Computed values

Q: What does r²SCAN ΔSCF on r²SCAN+rVV10 geometries give for a surface F atom (bonded to Hf; accepting an H bond from O; 1.6 Å below the adsorbate-free surface's top heavy atom) beside intact adsorbed iPrOH on amorphous HfO2 with 6.7 F per nm² (coverage 0.84 per nm²) (remark: its lab check passed, but had no case like this; one small patch, and a learned potential made the glass; the surface is metastable, as it has a lower form; a bond of the surface opens)?
A: The F 1s BE (vs. E_vac of the adsorbate-free surface, one-point calibration to experiment) is 690.81 eV.

Q: What does r²SCAN ΔSCF on r²SCAN+rVV10 geometries give for an F atom (bonded to Si of the surface; F-surface Si 1.65 Å) of reacted SF6 (split into F4S (with no bond to the surface) and 2 × F (on Si)) on Si0.5Ge0.5(100), with OH on each dimer's Si and H on its Ge, on alternate sides of the row (coverage 0.82 per nm²) (remark: its lab check passed, but had no case like this; one random arrangement of the alloy; other products may be lower)?
A: The F 1s BE (vs. E_vac of the adsorbate-free surface, one-point calibration to experiment) is 690.19 eV.

Q: What does HSE06 ΔSCF on r²SCAN+rVV10 geometries give for an F atom (bonded to N; one of 3 alike) of intact adsorbed NF3 on clean anatase TiO2(101) (coverage 0.86 per nm²) (remark: its lab check passed, but had no case like this; at best metastable, as a reacted form is lower; less sure, as electrons probably drifted into a level that the hole pulls down)?
A: The F 1s BE (vs. E_vac of the adsorbate-free surface, one-point calibration to experiment) is 694.16 eV.

Task: estimate the PBEsol ΔSCF on r²SCAN+rVV10 geometries result for an F atom (in CF; bonded to C) of reacted CF2 (split into CF (on Si and Ti) and F (on Ti)) on bare, unpassivated (001) surface of the C54 polymorph of TiSi2 (coverage 0.64 per nm²) (remark: its lab check passed, but had no case like this; the thin slab distorts; the surface is metastable, as it has a lower form; other products may be lower).
Answer: E_B(F 1s) (E_F = 0, calibrated to one experimental line) 685.48 eV

Task: estimate the r²SCAN ΔSCF on r²SCAN+rVV10 geometries result for an F atom (bonded to Mo; accepting 2 H bonds from N) of intact adsorbed MoF6 on β-Si3N4 (0001) facet functionalized with OH at 6.0/nm² and NH at 6.0/nm² (coverage 0.67 per nm²) (remark: its lab check passed, but had no case like this; the surface is metastable, as it has a lower form; a bond of the surface opens; less sure, as electrons probably drifted into a level that the hole pulls down).
Answer: F 1s BE (vs. E_vac of the adsorbate-free surface, one-point calibration to experiment) 689.65 eV

Q: What does RPBE ΔSCF on r²SCAN+rVV10 geometries give for an F atom (bonded to Mo, and to Al of the surface; one of 3 alike) of intact adsorbed MoF6 on bare Al(111) (coverage 0.91 per nm²) (remark: its lab check passed, but had no case like this; at best metastable, as a reacted form is lower)?
A: The E_B(F 1s) (E_F = 0, calibrated to one experimental line) is 685.19 eV.

Task: estimate the r²SCAN ΔSCF on r²SCAN+rVV10 geometries result for an F atom (bonded to 2 Al of the surface; F-surface Al 1.75 to 1.78 Å) of reacted F2 (split into 2 × F (on Al)) on amorphous Al2O3 with 7.2 F per nm² (coverage 0.90 per nm²) (remark: its lab check passed, but had no case like this; one small patch, and a learned potential made the glass; the surface is metastable, as it has a lower form; other products may be lower).
Answer: F 1s BE (vs. E_vac of the adsorbate-free surface, one-point calibration to experiment) 695.09 eV

Task: estimate the PBEsol ΔSCF on r²SCAN+rVV10 geometries result for an F atom (in CH3F4W; bonded to W; accepting an H bond from O; one of 4 alike) of the adsorbed product of the step O-WF5* + AlMe3 → O-WMeF4* + AlMe2F (earlier: WF6 binds at O-H and loses F as HF) on α-cristobalite SiO2(101) slab with single (Q3) silanols at a coverage of 4.9 nm⁻² (coverage 0.61 per nm²) (remark: its lab check passed, but had no case like this; the product may have lower forms).
Answer: F 1s BE (vs. E_vac of the adsorbate-free surface, one-point calibration to experiment) 691.25 eV